Compound  Space group  System  experimental value  Theory  Remark  Result
Y5Sc3As8  R-3m, No. 166  neutral Y antisite on the Sc site (YSc), vs. pure elements, 32 atoms/cell  -  DFT (LDA)  doubtful: it includes the strain energy of another functional's geometry  energy of formation -0.61 eV
rhombohedral LaAlO3  R-3c  Nb substituting for La, 1 in 8  undoped LaAlO3 (perovskite, R-3c): band gap 5.6 eV  TM  -  calculated maximum gap around the Fermi energy 2.694 eV; calculated HOMO-LUMO gap 0.660 eV
NiTeS2  R-3m  neutral Te vacancy, 28-atom cell  -  r2SCAN+SOC  -  mean density of states in a window of roughly ±0.4 eV centred on EF 0.588 states/eV per atom
MoVS3Se  -  I substituting for S (site 2 of 3) in a sheet, 8.33% I  -  DFT (r2SCAN)  -  vertical height h between the lowest and highest atoms 3.556 angstrom; average of the 3 shortest interatomic distances from the doping site 2.768 angstrom; ΔA_atom/A_atom 1.567 %
ScHfPt  Pnma, No. 62  Ni dopant on a Pt site (NiPt), 1-in-8 replacement  -  DFT (r2SCAN)  -  substitution energy E_sub 1.97 eV
Au3In4Sn2  I-4m2  -  -  DFT (PBEsol)  -  lowest q = 0 optical phonon frequency ν_opt (minus sign if imaginary) 39.56 cm^-1
CaTi2O4-type Fe3O4  -  P dopant on an O site (PO) (site 2 of 3), 1-in-24 replacement  -  DFT (PBEsol)  -  lattice parameter a 2.708 angstrom; cell parameter along the b axis 9.733 angstrom; cell parameter along the c axis 9.983 angstrom; average of the 4 shortest interatomic distances from the doping site 2.151 angstrom; change in average atomic volume 0.702 %
TiWPt2Si4  P4/mmm, No. 123  neutral Ti antisite on the Pt site (TiPt) (next to 2 Pt, 8 Si and 4 W), vs. pure elements, 32 atoms/cell  -  r2SCAN-L  doubtful: it includes the strain energy of another functional's geometry  energy of formation 0.67 eV
LuRhSn  P-62m  -  -  DFT (r2SCAN)  -  mean density of states in a window of roughly ±0.2 eV centred on EF 0.541 states/eV per atom
Sc5TiIn6 (001)  Immm, No. 71  13.3-Å-thick slab  -  MACE-MPA-0 (machine-learned potential)  -  surface energy σ 0.96 J/m2
NaAlPo2  I4/mcm  -  -  DFT (PBEsol)  doubtful  hole effective mass mh* harmonically averaged over directions 0.374 mₑ
Zr2TiZn3 (101)  P4/mmm, No. 123  12.2-Å-thick slab  -  DFT (PBEsol)  -  mean density of states in a window of roughly ±0.2 eV centred on EF 0.933 states/eV per atom
V  -  (0001) film, approximately 11 Å thick, with Nb on the outermost V sites  -  BEEF-vdW  -  E_vac − EF 3.59 eV
Ni5Ga2Sb (100)  I4/mmm, No. 139  9.3-Å-thick slab  -  DFT (r2SCAN)  doubtful: the average over energy may be far from the value at the Fermi level itself, and can even change the other way  mean density of states in a window of roughly ±0.2 eV centred on EF 0.600 states/eV per atom
Y2Pd4Ga3Ge  P-4m2, No. 115  neutral Pd antisite on the Ga site (PdGa) (5-fold site), 30 atoms/cell  -  DFT (r2SCAN)  -  mean density of states in a window of roughly ±0.4 eV centred on EF 0.483 states/eV per atom
Ti2TaCo8Al  Pmm2  Nb substituting for Ti (next to 2 Al, 12 Co and 2 Ti), 1 in 4  -  DFT (r2SCAN)  doubtful  mean density of states in a window of roughly ±0.4 eV centred on EF 0.994 states/eV per atom; spin polarisation in the vicinity of the Fermi level -23.01 %; total spin moment per cell 17.88 μB; largest on-site spin moment 1.467 μB
BaAg2GeSSe3  P1, No. 1  -  -  DFT (r2SCAN)  -  lattice parameter a 6.471 angstrom; cell parameter along the b axis 6.533 angstrom; cell parameter along the c axis 6.533 angstrom
4H-GaSe  -  sheet, 3-layer slab  -  PBEsol+D3(BJ)  -  cleavage energy 0.48 J/m2
KBr3  R-3m, No. 166  neutral K vacancy defect (VK), in the bromine-rich limit, using a cell of 32 atoms  -  PET-OMat-S (machine-learned potential)  -  energy of formation -0.38 eV
ordered In0.375Al0.625N  Cm, No. 8  neutral N vacancy defect (VN) (site 1 of 8), vs. pure elements, 48 atoms/cell  -  optPBE-vdW  doubtful: it includes the strain energy of another functional's geometry  energy of formation 2.83 eV
Cu8Sn (001)  I4/mmm, No. 139  7.4-Å-thick slab  -  WC  -  calculated electronic band gap 0.00 eV
Ca4MgIn3  R-3m, No. 166  Si dopant on an In site (SiIn) (14-fold site), 1-in-12 replacement  -  DFT (r2SCAN)  -  substitution energy E_sub 0.55 eV
In2GaP2As  Cm  neutral In vacancy (site 1 of 4), 36-atom cell, from the pure elements  -  MS1  doubtful: it includes the strain energy of another functional's geometry  energy of formation 4.19 eV
ordered Cs0.5K0.5ZnP  C2/m, No. 12  -  -  DFT (PBEsol)  -  calculated electronic band gap 0.55 eV